Computed values

Crystal & Symmetry & System & Theory & Remark & Result & measured \\
\hline
C4 Hf1 Si3 & #156 & in the TiSi3C4 lattice & GFN1-xTB (tight binding) & - & second-order elastic constant C11 417.2 GPa; second-order elastic constant C12 190.7 GPa; second-order elastic constant C13 162.3 GPa; second-order elastic constant C33 462.9 GPa; second-order elastic constant C44 -123.3 GPa & - \\
Mn1 Pt1 Si1 & #216 & - & SevenNet-l3i5 (machine-learned potential) & - & second-order elastic constant C11 115.8 GPa; second-order elastic constant C12 120.9 GPa; second-order elastic constant C44 -13.79 GPa & - \\
Al4 B1 N6 Y1 & #156 & - & PET-OMat-S (machine-learned potential) & - & second-order elastic constant C11 -1782 GPa; second-order elastic constant C12 2186 GPa; second-order elastic constant C13 94.77 GPa; second-order elastic constant C33 366.9 GPa; second-order elastic constant C44 -137.9 GPa & - \\
Ge1 Ti1 & #216 & - & DFT-PBEsol & doubtful: the cell is unstable against strain in DFT & second-order elastic constant C11 54.79 GPa; second-order elastic constant C12 72.12 GPa; second-order elastic constant C44 -17.06 GPa & - \\
KInPI & R3m & - & PET-OMat-S (machine-learned potential) & - & second-order elastic constant C11 10.86 GPa; second-order elastic constant C12 68.03 GPa; second-order elastic constant C13 10.24 GPa; second-order elastic constant C33 44.77 GPa; second-order elastic constant C44 -38.30 GPa & - \\
Ge5 Hf1 N8 & #82 & - & SevenNet-l3i5+D3(BJ) (machine-learned potential) & - & second-order elastic constant C11 153.3 GPa; second-order elastic constant C12 237.7 GPa; second-order elastic constant C13 142.1 GPa; second-order elastic constant C33 188.6 GPa; second-order elastic constant C44 91.83 GPa & - \\
FePtPd2 & Fm-3m & - & EAM (force field) & - & second-order elastic constant C11 174.2 GPa; second-order elastic constant C12 193.7 GPa; second-order elastic constant C44 72.23 GPa & - \\
Li1 Nb1 Se3 & #161 & - & DFT-PBE & doubtful: the cell is unstable against strain in DFT & second-order elastic constant C11 65.14 GPa; second-order elastic constant C12 26.96 GPa; second-order elastic constant C13 23.87 GPa; second-order elastic constant C33 61.68 GPa; second-order elastic constant C44 -23.94 GPa & - \\
Ti & #229 & - & DFT-PBEsol & doubtful: the cell is unstable against strain in DFT & second-order elastic constant C11 99.80 GPa; second-order elastic constant C12 119.3 GPa; second-order elastic constant C44 40.26 GPa & - \\
Co2 Fe1 Pt1 & #225 & - & DFT-PBE & doubtful: the cell is unstable against strain in DFT & second-order elastic constant C11 166.5 GPa; second-order elastic constant C12 213.8 GPa; second-order elastic constant C44 98.88 GPa & - \\
SiNbCN & R3m & - & PET-OMat-S (machine-learned potential) & - & second-order elastic constant C11 265.8 GPa; second-order elastic constant C12 349.3 GPa; second-order elastic constant C13 129.6 GPa; second-order elastic constant C33 564.1 GPa; second-order elastic constant C44 39.61 GPa & - \\
Ag1 Co2 Cu3 Sn2 & #160 & - & MACE-MPA-0 (machine-learned potential) & - & second-order elastic constant C11 102.2 GPa; second-order elastic constant C12 126.1 GPa; second-order elastic constant C13 74.26 GPa; second-order elastic constant C33 210.6 GPa; second-order elastic constant C44 2.73 GPa & - \\
Cl1 I1 Pb1 & #216 & - & DFT-PBE & doubtful: the cell is unstable against strain in DFT & second-order elastic constant C11 53.79 GPa; second-order elastic constant C12 17.65 GPa; second-order elastic constant C44 -14.07 GPa & - \\
Si1 Ti1 V1 & #216 & - & SevenNet-l3i5 (machine-learned potential) & doubtful: the cell is unstable against strain in DFT & second-order elastic constant C11 126.1 GPa; second-order elastic constant C12 123.9 GPa; second-order elastic constant C44 -19.15 GPa & - \\
CdSn3O4 & P4mm & on the lattice of MgSn3O4 & rev-vdW-DF2 & - & second-order elastic constant C11 70.98 GPa; second-order elastic constant C12 80.11 GPa; second-order elastic constant C13 12.13 GPa; second-order elastic constant C33 24.31 GPa; second-order elastic constant C44 -67.29 GPa & - \\
Cu1 Ru2 & #225 & - & DFT-PBE & doubtful: the cell is unstable against strain in DFT & second-order elastic constant C11 169.9 GPa; second-order elastic constant C12 208.6 GPa; second-order elastic constant C44 -158.6 GPa & - \\
fcc La & #225 & - & CHGNet 0.3.0 (machine-learned potential) & - & second-order elastic constant C11 17.50 GPa; second-order elastic constant C12 21.08 GPa; second-order elastic constant C44 9.96 GPa & C11 34.5 GPa (fcc, single crystal, 298 K, metastable fcc phase), C12 20.4 GPa (fcc, single crystal, 298 K, metastable fcc phase), C44 18 GPa (fcc) \\
C1 Hf1 N1 Si1 & #160 & - & DFT-PBEsol & doubtful: the cell is unstable against strain in DFT & second-order elastic constant C11 383.9 GPa; second-order elastic constant C12 249.6 GPa; second-order elastic constant C13 95.94 GPa; second-order elastic constant C33 518.1 GPa; second-order elastic constant C44 -8.40 GPa & - \\
As1 B1 Ga1 Sb1 & #156 & - & PET-MAD-S 1.6 (machine-learned potential) & doubtful: it relaxed to a cell whose proportions differ from the given one's by over 8% & second-order elastic constant C11 139.5 GPa; second-order elastic constant C12 56.52 GPa; second-order elastic constant C13 11.78 GPa; second-order elastic constant C33 37.52 GPa; second-order elastic constant C44 -7.30 GPa & - \\
ZrNbF6 & Fm-3m & - & PET-OMat-S (machine-learned potential) & - & second-order elastic constant C11 190.7 GPa; second-order elastic constant C12 14.38 GPa; second-order elastic constant C44 0.27 GPa & - \\
PtCu2 & Fm-3m & - & MACE-MPA-0 (machine-learned potential) & - & second-order elastic constant C11 110.2 GPa; second-order elastic constant C12 95.25 GPa; second-order elastic constant C44 -0.71 GPa & - \\
ScFeS3 & Pm-3m & - & SevenNet-0 (machine-learned potential) & - & second-order elastic constant C11 184.1 GPa; second-order elastic constant C12 74.81 GPa; second-order elastic constant C44 -0.67 GPa & - \\
Nb & Fm-3m & - & MACE-MPA-0 (machine-learned potential) & doubtful: the cell is unstable against strain in DFT & second-order elastic constant C11 73.89 GPa; second-order elastic constant C12 251.0 GPa; second-order elastic constant C44 -61.99 GPa & - \\
In1 Nb1 O2 & #166 & - & MACE-MPA-0 (machine-learned potential) & - & second-order elastic constant C11 144.3 GPa; second-order elastic constant C12 84.55 GPa; second-order elastic constant C13 20.25 GPa; second-order elastic constant C33 83.96 GPa; second-order elastic constant C44 -7.46 GPa & - \\